monoclinic gallium oxide, Si-O pair (Si_Ga–Oᵢ), charge +1, on the Ga site with 4 O at 1.84 to 1.87 Å and the O site with 3 Ga at 1.84 to 1.94 Å, atom: O with 1 O at 1.44 Å and 1 Si at 1.65 Å, part of the defect by PBEsol ΔSCF on r²SCAN geometries (remark: such values missed their lab check) → O 1s XPS chemical shift vs. the mean of all oxygen sites in the defect-free crystal 2.36 eV
InGaZnO4 in P2/m, Sn on In's site next to interstitial O, Ga and Zn ordered in rows, charge +1, on the In site with 6 O at 2.15 to 2.21 Å and the O site with 1 Ga at 1.94 Å and 3 In at 2.21 to 2.23 Å, atom: O with 1 O at 1.45 Å, 1 Sn at 2.06 Å and 1 In at 2.14 Å, bonded to the defect's own O by r²SCAN ΔSCF (remark: such values missed their lab check) → oxygen 1s core-electron binding energy minus its value at the same site in the defect-free lattice 2.42 eV, O 1s XPS chemical shift vs. the mean of all oxygen sites in the defect-free crystal 2.31 eV, initial-state contribution to the O 1s core-level shift relative to the same site in the perfect crystal 2.06 eV, final-state contribution to the O 1s core-level shift relative to the same site in the perfect crystal 0.36 eV